With HSE06 (partly with r2SCAN force constants) + T-matrix and Boltzmann transport, we obtain for a Pd-on-C substitution in zincblende SiC (charge +2, no free-carrier scattering) (remark: the same calculation in r2SCAN missed its lab check on dopants that give free carriers; the defect's scattering is probably a little low; may not be converged in the phonon mesh; rough, as it's largely extrapolated to long waves; from a small supercell, whose images affect the defect strongly) a lattice thermal conductivity at 300 K (1e21 defects/cm³) of 52.0 W/(m K).